With DFT (r2SCAN), we obtain for Sr2CdO3 [Immm] (remark: doubtful: two programs disagree under PBEsol) a static εr of 31.6.
With DFT (PBEsol), we obtain for Li1 Rb1 Se2 Zn1 [I-4m2, No. 119] a static εr of 10.3.
Calculations on Cd2 Ge1 N4 Sn1 [I-4, No. 82] (on the lattice of Zn2SnGeN4) with DFT (PBEsol) (remark: doubtful) yield a static εr of 11.2.
Calculations on Ac1 Cs1 Se1 Te1 [R3m, No. 160] with DFT (PBEsol) yield a static εr of 12.2.
With DFT (r2SCAN), we obtain for Cd2 In6 O12 Sr2 Te1 [Fmm2, No. 42] (remark: doubtful) a static εr of 9.1.
Calculations on Bi2 Li9 Sb1 [Immm, No. 71] with DFT (PBEsol) (remark: doubtful) yield a static εr of 23.5.
Calculations on Ba2 Hf1 S4 [I4/mmm, No. 139] (-2.25% biaxial strain in the (001) plane) with DFT (r2SCAN) (remark: doubtful) yield a static εr of 26.8.
Calculations on Ba4 Br1 I4 P1 [C2/m, No. 12] with DFT (r2SCAN) yield a static εr of 8.5.